Relaxed structures from a DFT study of tmm adsorbed on Al-terminated Ni2Al3(10-11)

They can include metastable forms and reference structures, such as a clean host or a free molecule. Learned potentials proposed many of the starting structures, and made any amorphous part.

A slab (Al60C4H6Ni30), relaxed in rev-vdW-DF2 with the first 50 atoms held:
100
Lattice="11.7163 0 0 -5.5533 10.3166 0 0 0 25" pbc="T T F"
Al 5.361 1.13 6
Al 1.908 3.193 6
Al -1.546 5.256 6
Al 6.716 7.32 6
Al 3.262 9.383 6
Al 2.685 0.572 6.107
Al 8.154 1.882 6.054
Al -0.769 2.635 6.107
Al 4.7 3.946 6.054
Al 7.493 4.698 6.107
Al 1.246 6.009 6.054
Al 4.039 6.762 6.107
Al -2.208 8.072 6.054
Al 0.585 8.825 6.107
Al 6.055 10.136 6.054
Ni 9.837 0.777 7.418
Ni 6.383 2.841 7.418
Ni 2.929 4.904 7.418
Ni -0.524 6.967 7.418
Ni -3.978 9.031 7.418
Ni 7.162 0.221 7.528
Ni 3.708 2.284 7.528
Ni 0.254 4.348 7.528
Ni -3.2 6.411 7.528
Ni 5.063 8.474 7.528
Al 2.598 0.427 8.839
Al -0.856 2.49 8.839
Al 7.407 4.553 8.839
Al 3.953 6.617 8.839
Al 0.499 8.68 8.839
Al 5.391 1.179 8.892
Al 8.184 1.932 8.946
Al 1.937 3.243 8.892
Al 4.73 3.995 8.946
Al -1.517 5.306 8.892
Al 1.276 6.059 8.946
Al 6.746 7.369 8.892
Al -2.178 8.122 8.946
Al 3.292 9.433 8.892
Al 6.085 10.185 8.946
Ni 7.074 0.074 10.257
Ni 3.62 2.138 10.257
Ni 0.166 4.201 10.257
Ni -3.287 6.264 10.257
Ni 4.975 8.328 10.257
Ni 0.945 1.582 10.366
Ni 9.207 3.645 10.366
Ni 5.753 5.708 10.366
Ni 2.299 7.771 10.366
Ni -1.155 9.835 10.366
Al 4.68 3.862 11.648
Al 1.221 5.916 11.642
Al -2.277 8.006 11.642
Al 5.991 10.078 11.648
Al 2.594 0.461 11.716
Al 5.412 1.23 11.745
Al 8.098 1.787 11.676
Al -1.467 5.39 11.662
Al 3.985 6.629 11.716
Al 0.523 8.721 11.704
Al 3.327 9.475 11.745
Al -0.825 2.546 11.775
Al 1.987 3.276 11.763
Al 7.441 4.607 11.775
Al 6.751 7.429 11.763
Ni 9.089 3.448 13.181
Ni -0.453 7.087 13.209
Ni 2.198 7.571 13.183
Ni -1.283 9.651 13.183
Ni 9.861 0.863 13.275
Ni 0.787 1.408 13.279
Ni 6.447 2.902 13.275
Ni 2.99 4.987 13.258
Ni 5.675 5.487 13.279
Ni -3.935 9.123 13.258
Al -1.54 5.268 14.263
Al 5.351 1.091 14.413
Al 1.808 3.224 14.449
Al 4.507 3.618 14.404
Al 1.082 5.766 14.426
Al 6.79 7.247 14.448
Al -2.344 7.813 14.426
Al 3.233 9.355 14.413
Al 5.858 9.81 14.404
Al 2.719 0.673 14.453
Al 4.113 6.84 14.453
Al 0.632 8.903 14.461
Al 8 1.624 14.592
Al -0.883 2.634 14.693
Al 7.545 4.598 14.693
C 8.081 1.761 16.714
C -1.455 2.932 16.728
C 8.078 4.236 16.728
C 8.811 2.983 16.806
H 8.605 0.854 17.034
H 7.034 1.792 17.034
H -0.95 3.853 17.044
H 8.647 5.118 17.045
H -1.028 2.055 17.235
H 7.102 4.195 17.234

A slab (Al60C4H6Ni30), relaxed in rev-vdW-DF2 with the first 50 atoms held:
100
Lattice="11.7163 0 0 -5.5533 10.3166 0 0 0 25" pbc="T T F"
Al 5.361 1.13 6
Al 1.908 3.193 6
Al -1.546 5.256 6
Al 6.716 7.32 6
Al 3.262 9.383 6
Al 2.685 0.572 6.107
Al 8.154 1.882 6.054
Al -0.769 2.635 6.107
Al 4.7 3.946 6.054
Al 7.493 4.698 6.107
Al 1.246 6.009 6.054
Al 4.039 6.762 6.107
Al -2.208 8.072 6.054
Al 0.585 8.825 6.107
Al 6.055 10.136 6.054
Ni 9.837 0.777 7.418
Ni 6.383 2.841 7.418
Ni 2.929 4.904 7.418
Ni -0.524 6.967 7.418
Ni -3.978 9.031 7.418
Ni 7.162 0.221 7.528
Ni 3.708 2.284 7.528
Ni 0.254 4.348 7.528
Ni -3.2 6.411 7.528
Ni 5.063 8.474 7.528
Al 2.598 0.427 8.839
Al -0.856 2.49 8.839
Al 7.407 4.553 8.839
Al 3.953 6.617 8.839
Al 0.499 8.68 8.839
Al 5.391 1.179 8.892
Al 8.184 1.932 8.946
Al 1.937 3.243 8.892
Al 4.73 3.995 8.946
Al -1.517 5.306 8.892
Al 1.276 6.059 8.946
Al 6.746 7.369 8.892
Al -2.178 8.122 8.946
Al 3.292 9.433 8.892
Al 6.085 10.185 8.946
Ni 7.074 0.074 10.257
Ni 3.62 2.138 10.257
Ni 0.166 4.201 10.257
Ni -3.287 6.264 10.257
Ni 4.975 8.328 10.257
Ni 0.945 1.582 10.366
Ni 9.207 3.645 10.366
Ni 5.753 5.708 10.366
Ni 2.299 7.771 10.366
Ni -1.155 9.835 10.366
Al 8.109 1.794 11.632
Al 4.631 3.873 11.644
Al 1.203 5.92 11.639
Al -2.262 7.997 11.627
Al 2.626 0.453 11.737
Al 5.429 1.231 11.737
Al -0.864 2.471 11.657
Al 7.404 4.574 11.688
Al 3.972 6.653 11.748
Al 0.514 8.699 11.705
Al 6 10.028 11.707
Al 1.943 3.276 11.826
Al -1.492 5.342 11.778
Al 6.783 7.405 11.758
Al 3.31 9.482 11.752
Ni 0.889 1.426 13.188
Ni 6.464 2.935 13.236
Ni 9.068 3.479 13.162
Ni 5.622 5.524 13.215
Ni 2.19 7.582 13.195
Ni -1.247 9.629 13.186
Ni 9.916 0.842 13.259
Ni 2.957 4.955 13.302
Ni -0.487 7.06 13.255
Ni -3.983 9.141 13.278
Al -0.734 2.76 14.318
Al 5.386 1.11 14.405
Al 8.014 1.572 14.387
Al 4.527 3.604 14.391
Al 7.536 4.853 14.424
Al 1.048 5.708 14.391
Al 6.531 7.436 14.426
Al -2.45 7.759 14.355
Al 3.398 9.299 14.429
Al -1.567 5.245 14.493
Al 0.666 8.904 14.453
Al 2.762 0.5 14.575
Al 3.991 6.714 14.552
Al 1.886 3.127 14.689
Al 6.031 10.188 14.75
C 2.652 0.406 16.694
C 0.179 0.506 16.749
C 1.457 1.187 16.838
C 1.557 2.626 16.787
H 11.03 1.121 17.033
H -2.989 9.661 16.953
H 3.575 0.864 17.064
H 0.661 3.168 17.109
H 2.469 3.028 17.247
H 6.33 9.863 17.286
